Computed values

Calculations on SrCu2O2 in #141 (uniaxial strain ∥ [110]: +0.75%) with r2SCAN yield a CBM effective mass of 0.34 m_e.
With mTASK, we obtain for VMoNi4 in #59 a density of states within about 0.4 eV of the Fermi energy of 0.708 states/eV per atom.
Calculations on Ta2NiAs in #11 ((100)-plane biaxial strain: +2%) with vdW-DF3-opt1 yield a density of states within about 0.2 eV of the Fermi energy of 0.552 states/eV per atom.
With MACE-MPA-0 (machine-learned potential), we obtain for VMn2GaO6 in #146 ((0001)-plane biaxial strain: +0.8%) an E_strain of 1.232 meV per atom and a mean in-plane stress (negative in compression) of 2.268 GPa.
Calculations on TiRu5Al4 in P4/mmm (at 10 GPa) with r2SCAN yield an atomic volume of 13.0 Å³/atom.
With PBEsol, we obtain for CaInAlSe4 in I-4 (+2% biaxial strain in the (100) plane) an E_strain of 2.900 meV per atom and a mean in-plane stress (negative in compression) of 0.843 GPa.
Calculations on GaAlN2 in #12 with PBEsol yield an atomic volume of 8.9 Å³/atom.
With vdW-DF, we obtain for MgZr2ScRu2 in #99 (remark: doubtful: it includes the strain energy of another functional's geometry) an energy per atom referenced to the I4mm atomic arrangement of -4.191 meV per atom.
With HSE06, we obtain for Lu4Co2NiZn in R-3m an atomic volume of 18.3 Å³/atom.
Calculations on Au2In3Sb2 in #42 (at 4 GPa) with PBEsol yield an atomic volume of 21.6 Å³/atom.
Calculations on monoclinic CBr4 with PET-OMAD-S+D3(BJ) (machine-learned potential) yield a lowest zone-center optical phonon frequency (negative if imaginary) of 11.52 1/cm.
Calculations on SrNb2O6 in #162 ((0001)-plane biaxial strain: -2.4%) with HSE06 (remark: doubtful: two programs disagree under PBEsol) yield an E_strain of 17.52 meV per atom.
Calculations on MgPb3Sn2S6 in #156 with PET-OMat-S (machine-learned potential) (remark: without LO-TO splitting) yield a highest phonon wavenumber at q = 0 (without LO–TO splitting) of 270 1/cm.
With r²SCAN+rVV10, we obtain for Co2Ir4GaAl in #123 a ΔEf of -0.32 eV/atom.
With PBEsol, we obtain for Mn2FeNi2CoAl2 in #115 (with the lattice vectors of Mn2FeIr2CoAl2) a C13 of 105.3 GPa, a C33 of 195.1 GPa, a C44 of 117.0 GPa, a largest single-site spin moment (m_max) of 3.043 Bohr magnetons, a Poisson's ratio (Voigt–Reuss–Hill average) of 0.254 and a longitudinal wave speed cL in a polycrystal of 6.019 km s⁻¹.
Calculations on Sn9Si2C in P3m1 with PBEsol yield an atomic volume of 28.8 Å³/atom.
Calculations on ZnSnP14 in #62 (uniaxial strain ∥ [010]: -3%) with WC yield an atomic volume of 19.3 Å³/atom.
Calculations on TaNbPd in P4/nmm with PET-OMat-S (machine-learned potential) yield an atomic volume of 17.2 Å³/atom.
With PBEsol, we obtain for Sr2Au3AlGe4 in P-4m2 a density of states within about 0.2 eV of the Fermi energy of 0.305 states/eV per atom.
Calculations on PtV2S2Se4 in C2/m with rVV10 yield a ΔEf of -0.59 eV/atom.
With rev-vdW-DF2, we obtain for InSeBr in #156 an atomic volume of 28.5 Å³/atom.
Calculations on Cu2CdPbTe4 in #121 with r2SCAN yield a ρ_calc of 6.380 g cm⁻³, a ⟨dNN⟩ of 2.659 angstrom, an a of 6.300 angstrom, a unit-cell edge length c of 12.55 angstrom and an avg. NN distance at the Pb site (4 neighbors) of 2.923 angstrom.
With PBEsol, we obtain for Cs2KRbMg2Cd2Sb4 in #42 (+2.4% axial strain along [100] at fixed cross-section) a computed band gap of 0.19 eV.
Calculations on CoGe in #194 (initial structure: wurtzite) with HSE12s yield a density of states within about 0.2 eV of the Fermi energy of 0.517 states/eV per atom and a mean Fermi speed of 5.558 10⁵ m/s.